DFT results

Compound; Symmetry; Case; Theory; Remark; Result
BiAsSe3; R3m; Se vacancy, site 3a at 0 0 0.82; r²SCAN+rVV10 with HSE06 band edges; further charges may be stable; "(2+/0) charge transition level above the VBM 0.71 eV; (2+/0) charge transition level below the CBM 0.06 eV"
HgBeS2; Pna21; Hg vacancy, in the growth that favours it most; r²SCAN with HSE06 band edges; further charges may be stable; "formation energy in the +4 charge state with the Fermi level at the valence band maximum 0.56 eV; formation energy in the +2 charge state with the Fermi level at the valence band maximum 0.56 eV; formation energy in the 0 charge state with the Fermi level at the valence band maximum 2.16 eV; formation energy in the -1 charge state with the Fermi level at the valence band maximum 2.89 eV; formation energy in the -2 charge state with the Fermi level at the valence band maximum 3.68 eV"
TiCoPtZn(100); #216; a half layer of TiZn termination above CoPt; r²SCAN; -; surface formation energy 2.60 J m-2
Ca5MgTe6; #12; Al_Mg center; r²SCAN+rVV10 with HSE06 band edges; -; spectral width of the emission at T = 300 K (h⁺ capture, initial q = 0) 0.31 eV
LaSb3Te6; P21/m; interstitial H; HSE; -; "(+/−) charge transition level above the VBM 0.48 eV; (+/−) charge transition level below the CBM 0.36 eV"
Ga4As3P; P-43m; As on Ga's site; HSE; further charges may be stable; "(2+/+) charge transition level above the VBM 0.60 eV; (2+/+) charge transition level below the CBM 1.07 eV; (+/0) charge transition level above the VBM 0.94 eV; (+/0) charge transition level below the CBM 0.73 eV"
LaZn2PN4(100); #121; 2 N termination above LaZn2P, from the bulk band edges; HSE; -; conduction band minimum below the vacuum level 3.17 eV
AgCdAlTe3; #8; F_Te center, position 2a, x/a = 0.5, y/b = 0, z/c = 0.26; HSE; -; "(+/−) charge transition level above the VBM 1.10 eV; (+/−) charge transition level below the CBM 0.23 eV"
SrCuInS3; #11; small electron polaron; r²SCAN; no self-trapped carrier was found; trapping energy 0.00 eV
CrB-type NiB(010); -; Ni termination above B; r²SCAN; -; WF 5.07 eV
α-quartz SiO2; -; V_Si-Li_i complex; r²SCAN; the host may rearrange around v_Si–Li_i(+1); binding energy of the complex for V_Si (q = 0) + Li_i (q = +1) ⇌ (V_Si–Li_i) (q = +1) (energy released on pairing) 0.12 eV
Zr2AlC MAX phase; #194; Al–Zr antisite pair, charge: 0; r²SCAN; -; ΔE for site exchange of a nearby atom pair 3.15 eV